First-principles data

Q: What does DFT (r2SCAN) give for trigonal HfNbCGe in No. 164 (lattice fixed to that of HfNbCSn)?
A: The average nearest-neighbor distance is 2.432 Å and the average nearest-neighbor distance at the 12-coordinate Ge site is 3.136 Å.

Q: What does DFT (r2SCAN) give for monoclinic Hg2Ge2As3P in No. 5 (lattice fixed to that of Cd2Ge2As3P)?
A: The average nearest-neighbor distance is 2.436 Å and the average nearest-neighbor distance at the 4-coordinate Hg site is 2.624 Å.

Q: What does DFT-PBEsol give for Na2CoF2Cl2 in C2/m (spins up-up-down-down)?
A: The average nearest-neighbor distance is 2.174 Å.

Task: estimate the hybrid DFT (HSE06) result for rhombohedral Na3Ag3As2 in No. 166 (lattice fixed to that of Na3Ag3Sb2).
Answer: average nearest-neighbor distance 2.885 Å and average nearest-neighbor distance at the 3-coordinate As site 2.596 Å

Q: What does DFT-PBEsol give for SrPdAl in P-62m (on the lattice of SrPdIn)?
A: The average nearest-neighbor distance is 2.951 Å and the average nearest-neighbor distance at the 12-coordinate Al site is 3.201 Å.

Q: What does DFT (r2SCAN) give for tetragonal TiVSi in No. 129 (lattice fixed to that of HfVSi)?
A: The average nearest-neighbor distance is 2.617 Å and the average nearest-neighbor distance at the 5-coordinate Ti site is 2.687 Å.

Task: estimate the DFT-PBEsol result for rhombohedral FeCoPt5 in No. 160 (+1.5% strain along the [0001] axis, no transverse cell relaxation).
Answer: average nearest-neighbor distance 2.631 Å, minimum first-shell distance around Co 2.595 Å and d_max from Co to its first coordination shell 2.714 Å

Task: estimate the DFT-PBEsol result for rhombohedral Ag3Ni3Al in No. 160 (lattice fixed to that of Ag3Cu3Al).
Answer: average nearest-neighbor distance 2.602 Å and average nearest-neighbor distance at the 12-coordinate Ni site 2.704 Å

Q: What does DFT-PBEsol give for trigonal triuranium octoxide in No. 162 ([1-100]–[11-20] shear strain: +3.6%)?
A: The average nearest-neighbor distance is 2.115 Å, the minimum first-shell distance around O is 2.065 Å and the d_max from O to its first coordination shell is 2.671 Å.

Q: What does DFT (r2SCAN) give for monoclinic Sr5B3O9F in No. 8 (lattice fixed to that of Ca5B3O9F)?
A: The average nearest-neighbor distance is 1.685 Å and the average nearest-neighbor distance at the 6-coordinate Sr site is 2.402 Å.

Task: estimate the DFT (r2SCAN) result for trigonal Ni2Cu2In5Bi in No. 156 (lattice fixed to that of Ni2Ag2In5Bi).
Answer: average nearest-neighbor distance 2.705 Å and average nearest-neighbor distance at the 11-coordinate Cu site 2.900 Å

Q: What does hybrid DFT (HSE06) give for trigonal Ga3Al3P4Sb2 in No. 156 (lattice fixed to that of Ga3Al3P4As2)?
A: The average nearest-neighbor distance is 2.348 Å and the average nearest-neighbor distance at the 4-coordinate Sb site is 2.514 Å.

Q: What does DFT-PBEsol give for orthorhombic In2AgP in No. 63 (lattice fixed to that of Na2AgP)?
A: The average nearest-neighbor distance is 2.724 Å and the average nearest-neighbor distance at the 15-coordinate In site is 3.301 Å.

Task: estimate the DFT (r2SCAN) result for tetragonal Ba2ZrO4 in No. 139 (lattice fixed to that of Ba2AlO4).
Answer: average nearest-neighbor distance 2.163 Å and average nearest-neighbor distance at the 6-coordinate Zr site 2.018 Å

Q: What does hybrid DFT (HSE06) give for MgHgZnTe3 in Imm2 (+5.4% shear strain between [010] and [001])?
A: The average nearest-neighbor distance is 2.729 Å, the minimum first-shell distance around Mg is 2.759 Å and the d_max from Mg to its first coordination shell is 2.807 Å.

Q: What does DFT-PBEsol give for Cr3Hf2Ta3C8 in P2/m (+4.5% uniaxial strain along [001], other dimensions held)?
A: The average nearest-neighbor distance is 2.159 Å, the minimum first-shell distance around Ta is 2.207 Å and the d_max from Ta to its first coordination shell is 2.248 Å.